Computed values

DFT-HSE06 run on TiRh2 in Cmmm finished: density of states within about 0.2 eV of the Fermi level = 0.467 states/eV per atom
DFT-r2SCAN run on ordered In0.75Al0.25As in I-42m finished: lattice constant a = 5.997 Å, lattice constant c = 11.98 Å
r2SCAN+SOC run on BaSr2Zn in P4mm, neutral Zn vacancy, 32-atom cell, from the pure elements (remark: doubtful: it includes the strain energy of another functional's geometry) finished: formation energy = 0.63 eV
optB88-vdW run on IrN2 in P21/c, As substituting for N (site 1 of 2), 1 in 32 (remark: doubtful: it includes the strain energy of another functional's geometry) finished: substitution energy = 2.19 eV